Calculated properties

compound & system & method & remark & core-level Mo 3d5/2 binding energy (from the Fermi level, calibrated to one measured line) [eV] & core-level Mo 3d5/2 binding-energy shift (relative to the substrate's own line) [eV] \\
\hline
Mo(110)-(2×1)-O (θ = 1/2, 3-fold hollow sites) & surface Mo atom (bonded to O and 10 Mo, and to Cl of the adsorbate; 1.1 Å below the adsorbate-free surface's top heavy atom; one of 4 alike) beside reacted TiCl4 (split into Cl2Ti (on Mo and O) and 2 × Cl (on Mo)), areal coverage of 0.89 per square nanometer & PBEsol ΔSCF on r²SCAN+rVV10 geometries & its lab check passed, but had no case like this; other products may be lower & 228.11 & 0.22 \\